lanthanum gallium telluride (La2GaTe) (Cmcm, no. 63)
functional: PBEsol
N(E) within ~0.2 eV of E_F: 0.804 states/eV per atom
polycrystalline shear modulus in the Voigt-Reuss-Hill approximation: 28.10 GPa
E_Hill: 72.23 GPa
Poisson's ratio ν_H in the Hill approximation: 0.285
polycrystalline P-wave velocity: 3.780 km s⁻¹
transverse acoustic velocity v_T in polycrystalline form: 2.072 km s⁻¹

intermetallic SrPd3Au2 (Cmmm, no. 65)
functional: r²SCAN+SOC
V/N: 19.6 Å³/atom

GaBrI2 (C2/m, no. 12), at 4.5 GPa
functional: PET-OMAD-S+D3(BJ) (machine-learned potential)
remark: without LO-TO splitting
highest Γ-point phonon frequency: 298 cm^-1

intermetallic HfScZn2 (Fm-3m, no. 225)
functional: PET-OMAD-S (machine-learned potential)
remark: without LO-TO splitting
highest Γ-point phonon frequency: 231 cm^-1